[LAK] In5P4As in #160, under +4.5% shear between [0001] and [1-100]: calculated lowest direct bandgap = 0.896 eV
[DFT (PBEsol)] Hg5Se4Te in #119 (remark: without LO-TO splitting): top zone-centre optical mode = 164 cm^-1